Calculated properties

formula & symmetry & method & result \\
\hline
orthorhombic barium nickel fluoride (BaNiF₄) & Cmc2₁, orthorhombic & Boltzmann equation in r²SCAN+U & wave-like tunneling fraction of the lattice thermal conductivity at room temperature from the Boltzmann transport equation with r2SCAN+U 22.99 %; average phonon linewidth-to-frequency ratio at room temperature from the Boltzmann transport equation with r2SCAN+U 6.54 % \\
tetragonal Li₂ZnSiTe₄ & I4̄2m, tetragonal & r2SCAN meta-GGA & bulk modulus 32 GPa \\